Simulation summary

crystal; case; theory; maximum pull-back force F_max(SH) [eV/Å]; outward z-displacement of SH at the point of maximum force [Å]; SH desorption angle, measured from the normal as it comes clear [degrees]; in-plane centre-of-mass kinetic energy of the SH group as it comes free [eV]; rotation-vibration kinetic energy of the SH fragment as it breaks free of the surface [eV]; E_kin of the slab at the instant the ejected SH clears the surface [eV]
Ge(100)-(2×1), with one SH and one H on each dimer, and every SH on the same side of the row; recoil ejection of SH from the surface, kick along the outward normal to the group SH as a whole, which has 1 S-Ge bond to the surface and whose S lies 0.23 Å below the highest atom, 1.28 nm² cell at 0 K, one trajectory after a recoil of 3.325 eV; r2SCAN molecular dynamics; 1.94; 0.630; 21; 0.04; 0.00; 0.12